Calculated properties

r²SCAN gives Ra₃Sc₄O₉ in R-3m, rhombohedral an electron density of states mass of 0.78 m_e, an effective density of conduction states at 300 K of 1.7e+19 per cm³, a distance to the next conduction band of 0.40 eV, a hole mass of 2.2 m_e, a hole density of states mass of 2.6 m_e and an effective density of valence states at 300 K of 1e+20 per cm³. r²SCAN predicts that SrNiCuSi in R3m, rhombohedral has a bulk modulus of 79 GPa. r²SCAN gives Ca₂PdCu₃As₄ in P-4m2, tetragonal an electrons per atom (filled shells, As 4p) of 4.1 and a band centre from the Fermi level (filled shells, As 4p) of -3.72 eV. r2SCAN+rVV10 gives C₃₀H₂₆F₈N₄O₂ in P-1, triclinic a formation energy of -0.32 eV/atom.